AgAl(10-11) slab in R-3m, no. 166, 10.2 Å thick layer by PBE => surface energy 0.8 J/m²
RuNiSi4 in C2/m, (100) surface, 6.2 Å film by PBE (remark: doubtful: it includes the strain energy of another functional's geometry) => surface energy 1.2 J/m²
TaSiC₂(11-20) slab in P3m1, no. 156, 8.0 Å thick layer by r²SCAN (remark: doubtful: it includes the strain energy of another functional's geometry) => surface energy 2.2 J/m²
IrPtSi₂(100) slab in Pmn2₁, no. 31, 5.3 Å thick layer by PBEsol => surface energy 2.1 J/m²